Simulation summary

Compound	Case	Functional	Remark	Result
amorphous InGaZnO_x (In/Ga/Zn molar ratio 5/1/6)	12 O atoms (those within 4 Å of the defect) at an O vacancy (charge +2; the missing O was bonded to 4 Zn; nearest metals Zn at 2.0 Å, Zn at 2.1 Å, Zn at 2.1 Å, Zn at 2.3 Å and Ga at 3.3 Å)	r²SCAN	not checked against measurements; a learned potential made the glass; without the cell's charged background, about 0.2 eV higher per unit of positive charge	average initial-state O 1s core-level binding energy shift relative to the same atoms in the defect-free structure 0.02 eV
Al_Si at the Σ9 (221)[1-10] STGB in fluorite-type CoSi2	solute coverage 0.79 atoms/nm²	PBEsol + Landauer transport	the same calculation in r2SCAN missed its lab check on pure metals' clean boundaries; may not be converged	solute contribution to the specific grain boundary resistance -0.080 fΩ m²; Sharvin-corrected specific resistance 1.81 fΩ m²; average reflection probability R 59.8 %; Landauer–Büttiker conductance per unit area 0.3299 ×10¹⁵ S/m²
Ge-centred dangling bond with Si₂Ge back-bonds near the SiO2/Si0.75Ge0.25(001) interface with Si0.75Ge0.25 at its own relaxed lattice constant	0.9 Å into the Si0.75Ge0.25 from interface 1, total charge 0, reaction: Ge• + H2 → Ge-H + H	r2SCAN+rVV10	one path at one site in one model; an end point may not be fully relaxed; the same calculation in HSE06 missed its lab check	reaction energy from isolated reactants to isolated products 1.33 eV
the aqueous cleavage of the Si-O bond of Si(OSiH3)(OH)2-OSiH3 (a cluster model of SiO2) by H3PO4	no further explicit waters, etchant at 1 mol/L, associative path	ωB97M-V/SMD//B3LYP-D4	this method missed its lab check; in ωB97M-V/SMD it lies below a neighboring minimum, so is no barrier from that side	Gibbs free energy of TS2 (Si–O bond cleavage) relative to the separated reactants at 25 °C 59.3 kJ/mol